Simulation summary

CsRbK2Sr4Bi4 (I4mm) (-1.6% biaxial strain in the (001) plane) was studied in HSE06, where its theoretical energy band gap equals 1.20 eV.
Cs₄Pd₂Te₃Se (C2/m) (Cm atomic arrangement with 0% mixed pairs) was studied in optB88-vdW, where its directionally averaged hole effective mass (harmonic mean) equals 1.776 m0.
Within PET-OMat-S (machine-learned potential), Hf₅Mn₃ (P4/mmm) is found to have a min. optical phonon freq. at Γ (imag. as negative) of 28.21 cm^-1.
Within PBEsol, MoSn₂ (Fddd) is found to have a bulk modulus K of 130 GPa.
Cu3PO4 (P-43m) was studied in PBEsol (remark: without LO-TO splitting), where its highest Γ-point phonon frequency equals 932 cm^-1.
When ZrSi (Pnma) is measured, the formation enthalpy is -37 kcal/mol (FeB type, 298 K). alpha-zirconium monosilicide (Pnma) was studied in PBEsol, where its heat of formation equals -1.03 eV/atom.
NbCo3NiAg (R3m) (at 2 GPa) was studied in HSE06 (remark: doubtful), where its V/N equals 13.1 Å³/atom.
SrMn₂F₆ (P3̄1m) was studied in PBEsol, where its single-crystal elastic constant C44 equals 33.84 GPa, its largest local magnetic moment (spin contribution) equals 4.552 μ_B, its E_MAE (easy axis > 0) equals 0.001 meV/atom, its magneto-crystalline anisotropy energy (MAE) per volume (positive values favour an easy axis) equals 0.006 MJ/m³, its M_orb for the most magnetic atomic species equals 0.001 μ_B and its Hill-averaged Poisson ratio equals 0.352.
Within PBEsol, HfPt₂Al (Fm3̄m) is found to have an electronic DOS in a window of about ±0.2 eV centered on the Fermi energy of 0.526 states/eV per atom and a ⟨vF⟩ of 6.473 10⁵ m/s.
Within PET-MAD-S 1.6+D3(BJ) (machine-learned potential), MgHg₅S₂Te₄ (P3m1) ((0001)-plane biaxial strain: +2.4%, cell clamped out of plane) is found to have a strain-induced change in total energy of 10.33 meV/atom and an average in-plane normal stress (+ tensile, − compressive) of 2.086 GPa.
CaCoPdGe₂ (I4̄m2) was studied in LDA, where its electronic DOS in a window of about ±0.2 eV centered on the Fermi energy equals 0.677 states/eV per atom, its electron spin polarization in an energy window around EF equals -4.59 % and its largest local magnetic moment (spin contribution) equals 0.616 μ_B.
Li3ClI2 (Imm2) was studied in HSE06, where its theoretical Eg (direct) equals 5.250 eV.
In experiments on LaFeO3 (Pnma), the ordered moment is 4.6 μB (for Fe). LaFeO3 (Imma) was studied in r2SCAN (remark: doubtful), where its largest local magnetic moment (spin contribution) equals 3.912 μ_B.
Within HSE06+D3(BJ), CaSn₂Zn₃O₆ (P4mm) (remark: doubtful: it includes the strain energy of another functional's geometry) is found to have a heat of formation of -1.44 eV/atom.
Within MS-PBEl, Ba2SrSn2O7 (I4/mmm) (at 15 GPa) (remark: doubtful) is found to have a directionally averaged hole effective mass (harmonic mean) of 2.140 m0.
Within B3LYP, AgTaO₃ (silver tantalate) (Pm3̄m) is found to have a bulk modulus K of 214 GPa.